Calculated properties

clean NiSi(010) surface (indexed in Pnma with b as the shortest axis), O atom (bonded to H, and to Si of the surface) of intact adsorbed OH, adsorbed at a surface density of 0.89 × 10¹⁴ per cm² / RPBE ΔSCF on r2SCAN+rVV10 geometries (remark: not checked against measurements; the thin slab distorts; the surface is metastable, as it has a lower form) / XPS chemical shift of O 1s vs. O bonded to 2 H in H2O(g) (adsorbate-free surface work function added) -3.91 eV
β-Si3N4(0001) with 6.0 NH2 and 6.0 NH per nm², O atom (in C8H11O2Si; bonded to C and Si; one of 2 alike) of the adsorbed product of the step N-H* + SiPh(OMe)3 → N-SiPh(OMe)2* + MeOH, coverage 0.67 per nm² / r2SCAN ΔSCF on r2SCAN+rVV10 geometries (remark: not checked against measurements; the product may have lower forms) / core-level O 1s binding-energy shift (relative to O bonded to C and Si in gaseous SiPh(OMe)3) -1.36 eV / initial-state part of the O 1s shift (relative to O bonded to C and Si in gaseous SiPh(OMe)3) -0.41 eV / final-state (screening) part of the O 1s shift (relative to O bonded to C and Si in gaseous SiPh(OMe)3) -0.95 eV
a-HfO2/a-InGaZnO4 stack, O atom (bonded to 2 Zn at 1.87 to 1.96 Å and 1 In at 2.07 Å; 1.7 Å from the defect's centre; at the interface) at interstitial H (charge +1; 1.7 Å into the amorphous HfO2 from the interface) in a stack / PBEsol ΔSCF on HSE06 geometries (remark: atoms' shifts narrowly missed their lab check; one small model of the interface) / O 1s binding energy shift relative to the average inside the defect-free amorphous InGaZnO4 -0.29 eV / O 1s binding energy shift due to initial-state effects, relative to the line averaged over the interior of the amorphous InGaZnO4 before the defect is introduced -0.28 eV / final-state relaxation component of the oxygen 1s photoemission shift from the average line inside the amorphous InGaZnO4 before the defect is introduced -0.01 eV
hydroxylated α-Al2O3(0001), with 15.3 bridging OH per nm², O atom (in C2H6AlO; bonded to H and Al; accepting an H bond from O) of the adsorbed product of the step O-AlEt2* + H2O → O-AlEt(OH)* + C2H6 (earlier: AlEt3 monomer binds at O-H and loses Et as C2H6), coverage 0.73 per nm² / r2SCAN ΔSCF on r2SCAN+rVV10 geometries (remark: not checked against measurements; the product may have lower forms) / O 1s core-level shift with respect to O bound to 2 H atoms in gaseous H2O -4.01 eV / initial-state component of the O 1s binding energy shift with respect to O coordinated by 2 H atoms in gaseous H2O -1.78 eV / screening term in ΔE_B(O 1s) relative to O bound to 2 H in H2O(g) -2.23 eV
zincblende indium monophosphide, point defect O_{i}, charge 0, atom: O with 1 P at 1.58 Å and 1 In at 2.09 Å, part of the defect / r2SCAN ΔSCF (remark: such values missed their lab check; one k-point can split like atoms by about 0.3 eV) / O 1s core-level shift with respect to O_P in the +1 charge state -0.47 eV / initial-state contribution to the O 1s core-level shift relative to substitutional O on the P site in charge state +1 -1.58 eV / final-state screening term in ΔE_B(O 1s) relative to O_P(q = +1) 1.11 eV
hydroxylated α-cristobalite SiO2(101) (single silanols, 4.9 OH/nm²), O atom (in C8H14HfNO; bonded to C and Hf; accepting an H bond from O) of the adsorbed product of the step O-Hf(C5H5)(NMe2)2* + MeOH → O-Hf(C5H5)(NMe2)(OMe)* + HNMe2 (earlier: HfCp(NMe2)3 binds at O-H and loses NMe2 as HNMe2), adsorbed at a surface density of 0.61 × 10¹⁴ per cm² / HSE06 ΔSCF on r2SCAN+rVV10 geometries (remark: not checked against measurements; the product may have lower forms) / ΔBE(O 1s) vs. O bonded to H and C in MeOH(g) -1.85 eV
amorphous phase of In-Ga-Zn-O with 4:2:3 cation stoichiometry, O atom (neighbours In at 2.10 Å (which has 6 O), In at 2.15 Å (5 O), In at 2.27 Å (6 O), In at 2.28 Å (5 O); 2.4 Å from the defect) at interstitial H (charge -1; as H on metal; nearest metals In at 1.8 Å, In at 2.0 Å, Ga at 2.1 Å, In at 2.6 Å and In at 3.5 Å) / HSE06 ΔSCF on r2SCAN geometries (remark: not checked against measurements; a learned potential made the glass; usually not the lowest form at this charge; without the cell's charged background, about 0.2 eV higher per unit of positive charge) / ΔE_B(O 1s) with respect to the pristine-film O average -0.52 eV
dimerized Si(100) (2×1) with a monolayer of H, one on each dimer atom, O atom (in C11H21O2; bonded to C, and to Si of the surface; accepting an H bond from O) of reacted 2,2,6,6-tetramethyl-3,5-heptanedione (enol) (turned into C11H21O2 (with H from the slab, on Si)), adsorbed at a surface density of 0.42 × 10¹⁴ per cm² / r2SCAN ΔSCF on r2SCAN+rVV10 geometries (remark: not checked against measurements; other products may be lower) / core-level O 1s binding-energy shift (relative to O bonded to C in gaseous Hthd) -0.62 eV / initial-state part of the O 1s shift (relative to O bonded to C in gaseous Hthd) 0.90 eV / final-state (screening) part of the O 1s shift (relative to O bonded to C in gaseous Hthd) -1.52 eV
HfO2 on the In-terminated InP(001) surface, O atom (bonded to 1 Hf at 2.02 Å and 2 In at 2.08 to 2.19 Å; 0.3 Å into the amorphous HfO2 from the interface) in a stack / r2SCAN ΔSCF on HSE06 geometries (remark: atoms' shifts narrowly missed their lab check; one small model of the interface) / ΔE_B(O 1s) referenced to the average line position inside the a-HfO2 layer 0.05 eV
bare, unpassivated (10-10) AlN, O atom (in C2H3O2; bonded to C, and to Al of the surface; one of 2 alike) of reacted acetic acid (split into C2H3O2 (on Al) and H (on N)), adsorbed at a surface density of 1.08 × 10¹⁴ per cm² / r2SCAN ΔSCF on r2SCAN+rVV10 geometries (remark: not checked against measurements; other products may be lower) / O 1s XPS chemical shift referenced to the O atom bonded to C in the free AcOH molecule -0.28 eV / initial-state O 1s chemical shift referenced to C-bonded O in the free AcOH molecule 1.35 eV / final-state contribution to the O 1s core-level shift relative to O bonded to C in gas-phase AcOH -1.63 eV
SiO2/Si(001) stack (structure 2), added O atom (bonded to 1 H at 0.96 Å and 1 Si at 1.65 Å with an angle of 114°; 0.3 Å into the amorphous SiO2 from the interface) at a regular Si-Si bond with added H and OH (charge 0; 0.6 Å into the Si from the interface) in a stack / r2SCAN ΔSCF on HSE06 geometries (remark: atoms' shifts narrowly missed their lab check; one small model of the interface) / O 1s binding energy shift relative to the average inside the defect-free amorphous SiO2 -0.62 eV
amorphous phase of In-Ga-Zn-O with 10:1:1 cation stoichiometry, O atom (of a hydroxyl; neighbours In at 2.18 Å (which has 5 O), In at 2.19 Å (5 O); H at 0.982 Å; 0.98 Å from the defect) at interstitial H (charge +1; as a hydroxyl; nearest metals In at 2.6 Å, In at 2.6 Å, In at 3.0 Å, In at 3.1 Å and In at 3.2 Å) / r2SCAN ΔSCF (remark: a learned potential made the glass; includes a lasting rearrangement of the glass; without the cell's charged background, about 0.2 eV higher per unit of positive charge) / ΔE_B(O 1s) with respect to the pristine-film O average 1.10 eV
amorphous phase of In-Ga-Zn-O with 1:3:6 cation stoichiometry, O atom (neighbours Ga at 1.79 Å (which has 4 O), Zn at 1.96 Å (3 O), In at 2.14 Å (5 O); 2.43 Å from the defect) at interstitial H (charge -1; as H on metal; nearest metals Zn at 1.7 Å, In at 1.8 Å, In at 2.7 Å, Zn at 3.3 Å and In at 3.4 Å) / HSE06 ΔSCF on r2SCAN geometries (remark: not checked against measurements; a learned potential made the glass; usually not the lowest form at this charge; without the cell's charged background, about 0.2 eV higher per unit of positive charge) / ΔE_B(O 1s) with respect to the pristine-film O average -0.29 eV
HfO2/SiO2 on strained Si0.75Ge0.25(001) lattice-matched in plane to Si, O atom (bonded to 4 Hf at 2.11 to 2.32 Å; 1.9 Å into the amorphous HfO2 from the SiO2/HfO2 interface nearest the channel's upper face) in a stack / PBEsol ΔSCF on HSE06 geometries (remark: atoms' shifts narrowly missed their lab check; one small model of the interface; the alloy is an ordered stand-in; a final state kept from drawing electrons into an empty level; includes this model's interface dipole) / O 1s core-level shift relative to the mean binding energy inside the amorphous SiO2 on the channel's top face -1.15 eV / initial-state O 1s CLS vs. the mean line inside a-SiO2 on the upper channel face 0.06 eV / O 1s final-state shift vs. the mean peak position inside the a-SiO2 on the channel's top face -1.21 eV
orthorhombic Hf0.5Zr0.5O2(100)/amorphous SiO2 stack, O atom (bonded to 2 Zr at 2.06 to 2.23 Å and 2 Hf at 2.26 to 2.35 Å; 2.2 Å from the defect's centre; 2.4 Å into the orthorhombic Hf0.5Zr0.5O2 from the interface) at an O vacancy (charge +1; spin moment 1 μB; 3.0 Å into the orthorhombic Hf0.5Zr0.5O2 from the interface) in a stack / r2SCAN ΔSCF on HSE06 geometries (remark: atoms' shifts narrowly missed their lab check; one small model of the interface; the alloy is an ordered stand-in; the mean of any spin-split line) / core-level O 1s binding-energy shift (relative to the mean line inside the orthorhombic Hf0.5Zr0.5O2 without the defect) 0.38 eV
amorphous phase of In-Ga-Zn-O with 2:1:2 cation stoichiometry, O atom (neighbours Zn at 1.98 Å (which has 4 O), Zn at 2.03 Å (5 O), In at 2.15 Å (6 O), In at 2.23 Å (5 O); 2.99 Å from the defect) at interstitial H (charge -1; as H on metal; nearest metals Zn at 1.8 Å, In at 1.8 Å, Zn at 3.0 Å, Ga at 3.0 Å and In at 3.0 Å) / HSE06 ΔSCF on r2SCAN geometries (remark: not checked against measurements; a learned potential made the glass; usually not the lowest form at this charge; includes a lasting rearrangement of the glass; without the cell's charged background, about 0.2 eV higher per unit of positive charge) / ΔE_B(O 1s) with respect to the pristine-film O average -0.31 eV